DFT results

GGA-PBEsol gives Bi_Hf in C1 Hf2 N4 in P-3m1, trigonal (substituted fraction x = 1/8) (remark: doubtful) a total spin moment m_s of the cell of 0.398 Bohr magnetons and a largest atomic spin magnetic moment of 0.055 Bohr magnetons.
GGA-PBEsol gives Lu_Y in yttrium cobalt zinc germanide Y2Co3ZnGe4 in C222, orthorhombic (substituted fraction x = 1/6) (remark: doubtful) a total spin moment m_s of the cell of 1.581 Bohr magnetons.
r²SCAN predicts that N_O (site 4 of 7) in Ge2 Na2 O7 Zr1 in P-1, triclinic (substituted fraction x = 1/14) has a total spin moment m_s of the cell of 1 Bohr magnetons and a largest atomic spin magnetic moment of 0.656 Bohr magnetons.
HSE predicts that Br_Se (next to 1 La, 3 Na and 2 Y) in sodium lanthanum yttrium selenide Na2LaYSe4 in P2/m, monoclinic (substituted fraction x = 1/16) (remark: doubtful) has a total spin moment m_s of the cell of 0.000 Bohr magnetons and a largest atomic spin magnetic moment of 0.000 Bohr magnetons.
GGA-PBEsol predicts that Al_Zn in Cs2 Po2 Zn1 in C2/c, monoclinic (substituted fraction x = 1/6) (remark: doubtful: the moment doesn't fit the electron count, so bands are partly filled on this k-mesh) has a total spin moment m_s of the cell of 0.778 Bohr magnetons and a largest atomic spin magnetic moment of 0.156 Bohr magnetons.
r²SCAN+D3(BJ) gives Cl substituting for S (next to 2 In and 1 Sc) in ScInS3 in Cc (1 in 18) (remark: doubtful) a total spin moment m_s of the cell of 0.185 Bohr magnetons and a largest atomic spin magnetic moment of 0.025 Bohr magnetons.
HSE predicts that Cd substituting for In (next to 3 P and 1 Sb) in In2Al4P3Sb3 in P3m1 (1 in 8) (remark: doubtful) has a total spin moment m_s of the cell of 0.000 Bohr magnetons and a largest atomic spin magnetic moment of 0.000 Bohr magnetons.
SOGGA predicts that neutral Mg_Cr in magnesium chromium gallium sulfide Mg2Cr3GaS8 in R-3m, rhombohedral (periodic cell with 28 atoms) (remark: not the ground state) has a total spin moment m_s of the cell of 14.01 Bohr magnetons and a largest atomic spin magnetic moment of 2.854 Bohr magnetons.
LAK predicts that neutral V_Mg in B1 Mg1 O3 Rb1 in P2_13, cubic (periodic cell with 24 atoms) has a total spin moment m_s of the cell of 2 Bohr magnetons and a largest atomic spin magnetic moment of 0.337 Bohr magnetons.
r²SCAN gives Cl_O in Cs2 F4 O2 Te1 in C2/m, monoclinic (substituted fraction x = 1/8) a total spin moment m_s of the cell of 1 Bohr magnetons and a largest atomic spin magnetic moment of 0.254 Bohr magnetons.
DFT-LDA predicts that Pb_In in potassium sodium indium bromide K2NaInBr4 in P2/m, monoclinic (substituted fraction x = 1/4) has a total spin moment m_s of the cell of 1 Bohr magnetons and a largest atomic spin magnetic moment of 0.269 Bohr magnetons.
GGA-PBEsol predicts that Si_Al (site 2 of 5) in Al5 As3 Ga3 P5 in Cm, monoclinic (10% Si substitution) (remark: doubtful) has a total spin moment m_s of the cell of 0.246 Bohr magnetons and a largest atomic spin magnetic moment of 0.027 Bohr magnetons.
LMBJ predicts that Be_Ni in Ni2 O4 Si1 in Fd-3m, cubic (12.5% Be substitution) has a total spin moment m_s of the cell of 14 Bohr magnetons and a largest atomic spin magnetic moment of 1.799 Bohr magnetons.
GGA-PBEsol gives neutral V_Zn (site 1 of 2) in magnesium zinc oxide MgZn3O4 in Cmcm, orthorhombic (periodic cell with 32 atoms) a total spin moment m_s of the cell of 1.97 Bohr magnetons and a largest atomic spin magnetic moment of 0.271 Bohr magnetons.
r²SCAN gives Se substituting for Cl in Na3CrCl6 in P-31c (1 in 24) (remark: doubtful) a total spin moment m_s of the cell of 11 Bohr magnetons and a largest atomic spin magnetic moment of 2.834 Bohr magnetons.
r²SCAN+D3(BJ) predicts that Hf_Y in YLF (LiYF4) (substituted fraction x = 1/4) has a total spin moment m_s of the cell of 1 Bohr magnetons and a largest atomic spin magnetic moment of 0.484 Bohr magnetons.
BEEF-vdW gives Sc_Ca in B2 Ca1 S4 in Cccm, orthorhombic (substituted fraction x = 1/6) a total spin moment m_s of the cell of 0.999 Bohr magnetons and a largest atomic spin magnetic moment of 0.633 Bohr magnetons.
HSE gives neutral V_Mn in manganese chromium iron oxide Mn2Cr3FeO8 in R-3m, rhombohedral (periodic cell with 28 atoms) a total spin moment m_s of the cell of 11 Bohr magnetons and a largest atomic spin magnetic moment of 4.197 Bohr magnetons.
GGA-PBEsol gives neutral Vac_F (site 2 of 2) in silver vanadium fluoride AgVF6 in P4_2/mcm, tetragonal (periodic cell with 32 atoms) (remark: doubtful) a total spin moment m_s of the cell of 0.370 Bohr magnetons and a largest atomic spin magnetic moment of 0.479 Bohr magnetons.
GGA-PBEsol predicts that a neutral Na vacancy in RbNaMg2Bi2 in P4mm (24-atom cell) (remark: doubtful) has a total spin moment m_s of the cell of 0.235 Bohr magnetons and a largest atomic spin magnetic moment of 0.019 Bohr magnetons.
r²SCAN+D4 gives Si_P (site 1 of 2) in strontium phosphide SrP in P-62m, hexagonal (substituted fraction x = 1/18) a total spin moment m_s of the cell of 0.996 Bohr magnetons and a largest atomic spin magnetic moment of 0.164 Bohr magnetons.
r²SCAN+D3(BJ) gives Mg_Bi in demicheleite-(Cl) (BiSCl) in Pnma, orthorhombic (25% Mg substitution) a total spin moment m_s of the cell of 1 Bohr magnetons and a largest atomic spin magnetic moment of 0.402 Bohr magnetons.
GGA-PBEsol predicts that neutral V_P (site 2 of 6) in Al1 As1 In6 P6 in R3m, rhombohedral (periodic cell with 42 atoms) (remark: doubtful: it relaxed to a cell whose proportions differ from the given one's by over 8%) has a total spin moment m_s of the cell of 0.315 Bohr magnetons and a largest atomic spin magnetic moment of 0.027 Bohr magnetons.
r²SCAN predicts that Ca_La in lanthanum yttrium oxide LaYO3 in Imma, orthorhombic (substituted fraction x = 1/6) has a total spin moment m_s of the cell of 1 Bohr magnetons and a largest atomic spin magnetic moment of 0.565 Bohr magnetons.
GGA-PBEsol gives neutral H_i in Bi2 Cl2 Mg1 Mn1 S4 in C2/m, monoclinic (periodic cell with 30 atoms) (remark: not the ground state) a total spin moment m_s of the cell of 14 Bohr magnetons and a largest atomic spin magnetic moment of 4.181 Bohr magnetons.
WC gives Se substituting for B in Mg3BN3 in P63/mmc (25% Se) (remark: doubtful) a total spin moment m_s of the cell of 0.102 Bohr magnetons and a largest atomic spin magnetic moment of 0.037 Bohr magnetons.
DFT-LDA gives Ag_Pd in zirconium palladium oxide ZrPd2O6 in P-31m, trigonal (substituted fraction x = 1/6) (remark: doubtful) a total spin moment m_s of the cell of 0.428 Bohr magnetons and a largest atomic spin magnetic moment of 0.138 Bohr magnetons.
PBEsol+SOC predicts that a neutral In vacancy in InGaAl2O6 in R-3 (40-atom cell) has a total spin moment m_s of the cell of 2.999 Bohr magnetons, a largest atomic spin magnetic moment of 0.266 Bohr magnetons and a largest absolute orbital contribution to an atom's magnetic moment of 0.002 Bohr magnetons.
rVV10 predicts that neutral V_Be in beryllium selenide BeSe in P4/nmm, tetragonal (periodic cell with 64 atoms) (remark: doubtful: the moment doesn't fit the electron count, so bands are partly filled on this k-mesh) has a total spin moment m_s of the cell of 1.004 Bohr magnetons and a largest atomic spin magnetic moment of 0.096 Bohr magnetons.
AM05 gives Hf substituting for Lu in Lu3Al5O12 in Ia-3d (1 in 12) a total spin moment m_s of the cell of 0.998 Bohr magnetons and a largest atomic spin magnetic moment of 0.479 Bohr magnetons.
GGA-PBEsol predicts that B_Si (6-fold site) in benitoite-type BaSi4O9 (substituted fraction x = 1/8) has a total spin moment m_s of the cell of 0.998 Bohr magnetons and a largest atomic spin magnetic moment of 0.448 Bohr magnetons.
r²SCAN gives neutral V_B in B2 Ba2 O6 Sr1 in C2/m, monoclinic (periodic cell with 33 atoms) a total spin moment m_s of the cell of 3 Bohr magnetons and a largest atomic spin magnetic moment of 1.035 Bohr magnetons.